{"compound": "I/Al(100) with 3.1 I atoms nm⁻² adsorbed on the originally clean surface", "system": "1.27 nm² cell", "method": "r2SCAN+rVV10", "remark": "a rebuilt layer, which a real surface needn't reach", "number of broken back bonds in the cell": 13}